DFT results

## InLuO$_{3}$ (space group P6$_{3}$cm)
r2SCANh results
magnetization M: 0.0 μB per atom